Na2AgSb (space group Cmcm, #63) was studied in r2SCAN, where its formation energy from the elements equals -0.5 eV per atom.
Y3Pt2Zn3 (space group Cmcm, #63) was studied in r2SCAN, where its formation energy from the elements equals -0.8 eV per atom.
Within r2SCAN+rVV10, ZnAl2GeN4 (space group I-42m, #121) is found to have a formation energy from the elements of -1.0 eV per atom.
ZnV3O8 (space group Iba2) was studied in r2SCAN+U, where its formation energy from the elements equals -2.3 eV per atom.
Within r2SCAN, Ho2MgSi2 (space group P4/mbm, #127) is found to have a formation energy from the elements of -0.8 eV per atom.
La2Pt3GaSi4 (space group P-4m2) was studied in r2SCAN, where its formation energy from the elements equals -1.1 eV per atom.
Al5O3N3 (space group Pmm2, #25) was studied in r2SCAN, where its formation energy from the elements equals -2.3 eV per atom.
Experimentally, PbTiO3 (P4mm) has a formation enthalpy of -286.5 kcal/mol, or -2.485 eV/atom (distorted CaTiO3 type, 298 K). tetragonal PbTiO3 (space group P4mm, #99) was studied in r2SCAN, where its formation energy from the elements equals -2.5 eV per atom.
Within r2SCAN, Pr3ErO6 (space group R-3, #148) is found to have a formation energy from the elements of -3.7 eV per atom.
Sc2GeTe (space group R-3m, #166) was studied in r2SCAN+rVV10, where its formation energy from the elements equals -1.2 eV per atom.
Ag2BeSiS4 (space group I-4, #82) was studied in HSE06+D3, where its formation energy from the elements equals -0.7 eV per atom.
Within r2SCAN+rVV10, Na15Ba12AgAs16 (space group Cm) is found to have a formation energy from the elements of -1.0 eV per atom.